Calculated properties

| Compound | Space group | Method | Result |
|---|---|---|---|
| Si₃C₄ | C2/m, #12 | PET-OMAD-S (machine-learned potential) | E_f 0.1 eV atom⁻¹ |
| InAl4As4Sb | R3m | HSE06 | conduction-band effective mass 0.11 m_e |